{"compound": "monoclinic Au1 Br1 Cl1 I1 Na4", "space_group": "P2/m", "system": "uniaxially strained by +0.8% along [001]", "method": "PBE0", "theoretical Eg [eV]": 3.50}
{"compound": "SrHfO3", "space_group": "Cmcm", "system": "-2% biaxial strain in the (001) plane", "method": "DFT (LDA)", "theoretical Eg [eV]": 3.70, "lab value": "unstrained SrHfO3 (cubic perovskite, Pm-3m): band gap = 6.1 eV"}
{"compound": "triclinic F1 S3 Sb1 Se2", "space_group": "P1", "method": "evGW0@r2SCAN", "theoretical Eg [eV]": 1.65}
{"compound": "tetragonal BiOBr", "space_group": "P4/nmm", "method": "DFT (PBEsol)", "theoretical Eg [eV]": 2.12, "lab value": "band gap = 2.75 eV (indirect)"}
{"compound": "ScInW2N6", "space_group": "Pm", "method": "GLLB-SC", "theoretical Eg [eV]": 2.72}
{"compound": "tetragonal Cd1 Cl2 F2 Rb2", "space_group": "I4/mmm", "method": "hybrid DFT (HSE06)", "theoretical Eg [eV]": 5.30}
{"compound": "monoclinic Al1 Cu1 Se3 Zn1", "space_group": "Cm", "method": "HISS", "theoretical Eg [eV]": 2.32}
{"compound": "orthorhombic Ge3 O8 Pb1", "space_group": "Cmmm", "method": "vdW-DF", "theoretical Eg [eV]": 0.23}
{"compound": "orthorhombic Al3 As2 Ga1 P2", "space_group": "Amm2", "system": "uniaxially strained by +0.8% along [100]", "method": "hybrid DFT (HSE06)", "theoretical Eg [eV]": 1.95}
{"compound": "monoclinic Be2 Cd2 Hg1 S6 Zn1", "space_group": "Cm", "system": "under +0.75% shear between [100] and [010]", "method": "DFT (PBEsol)", "theoretical Eg [eV]": 1.28}
{"compound": "CaSe2", "space_group": "C2/c", "method": "DFT (LDA)", "theoretical Eg [eV]": 0.26}
{"compound": "rhombohedral Hf1 N2 Ti1", "space_group": "R-3m", "method": "r2SCAN+rVV10", "theoretical Eg [eV]": 0.00}
{"compound": "orthorhombic Ca1 O3 Si1", "space_group": "Imma", "method": "hybrid DFT (HSE06)", "theoretical Eg [eV]": 6.04}
{"compound": "VIrGe", "space_group": "F-43m", "method": "DFT (r2SCAN)", "theoretical Eg [eV]": 0.55}
{"compound": "tetragonal Fe1 Pd1 Pt1 Ta1", "space_group": "I-4m2", "system": "-2% (001) biaxial strain", "method": "DFT (PBEsol)", "theoretical Eg [eV]": 0.00}
{"compound": "tetragonal Si1 Y2", "space_group": "I4/mcm", "method": "hybrid DFT (HSE06)", "theoretical Eg [eV]": 0.00}
{"compound": "HfZrN2O", "space_group": "I4mm", "method": "DFT (r2SCAN)", "theoretical Eg [eV]": 2.19}
{"compound": "RbAcSe2", "space_group": "P63/mmc", "method": "DFT (r2SCAN)", "theoretical Eg [eV]": 2.90}
{"compound": "rhombohedral Br6 In1 Na1 Sr2", "space_group": "R3", "method": "PBEsol+D3", "theoretical Eg [eV]": 3.34}
{"compound": "orthorhombic Ge1 Li2", "space_group": "Cmcm", "method": "OFR2", "theoretical Eg [eV]": 0.00}
{"compound": "trigonal Ca1 O6 Ta2", "space_group": "P-31m", "method": "hybrid DFT (HSE06)", "theoretical Eg [eV]": 5.34, "lab value": "Ca1 O6 Ta2 (phase not stated): band gap = 4.0 eV"}
{"compound": "rhombohedral Br1 Ca2 Cu1 O2", "space_group": "R-3m", "system": "in the Ca2CuO2Cl lattice", "method": "hybrid DFT (HSE06)", "theoretical Eg [eV]": 4.26}
{"compound": "tetragonal Mg1 S1 Se1 Zn1", "space_group": "P4/mmm", "method": "revTPSS", "theoretical Eg [eV]": 0.00}
{"compound": "orthorhombic As1 Mg2 Ni4 P3", "space_group": "Amm2", "system": "under +5.4% shear between [100] and [001]", "method": "DFT (PBEsol)", "theoretical Eg [eV]": 0.00}
{"compound": "tetragonal Na1 Nb1 O3", "space_group": "P4mm", "method": "hybrid DFT (HSE06)", "theoretical Eg [eV]": 3.14, "lab value": "Na1 Nb1 O3 (Pbcm): band gap = 3.4 eV (photoconductivity)"}
{"compound": "cubic Li1 Na1 Te1", "space_group": "F-43m", "method": "hybrid DFT (HSE06)", "theoretical Eg [eV]": 3.35}
{"compound": "orthorhombic O4 Sn1 Sr3", "space_group": "Amm2", "method": "hybrid DFT (HSE06)", "theoretical Eg [eV]": 2.83}
{"compound": "tetragonal Al2 As1 Ga1 P2", "space_group": "I-4m2", "method": "DFT (r2SCAN)", "theoretical Eg [eV]": 1.85}
{"compound": "triclinic Hg4 Mg2 S3 Se3", "space_group": "P1", "method": "ωB97X", "theoretical Eg [eV]": 5.66}
{"compound": "tetragonal Ag1 Hf2 Pd3", "space_group": "P4mm", "system": "uniaxially strained by +0.5% along [001]", "method": "PBEsol+SOC", "theoretical Eg [eV]": 0.00}
{"compound": "tetragonal Pt5 Rh1", "space_group": "P4/mmm", "method": "DFT (PBEsol)", "theoretical Eg [eV]": 0.00}
{"compound": "CeFeGe3", "space_group": "I4mm", "system": "at 7.5 GPa", "method": "SCAN+rVV10", "theoretical Eg [eV]": 0.00, "lab value": "CeFeGe3 (BaNiSn3 type, I4mm) at ambient pressure: band gap = 0 eV (a metal, no gap)"}